DFT results

Formula	Symmetry	Case	Functional	Total energy per atom referenced to zero strain [meV per atom]	avg. in-plane stress (+ = tension) [GPa]
ordered Si0.5Sn0.5	Pmma	+1.2% equibiaxial strain in (001)	r2SCAN	2.575	1.269
InGa2AlAs4	Pmm2	-0.8% biaxial strain in the (001) plane	r2SCAN	1.072	-0.899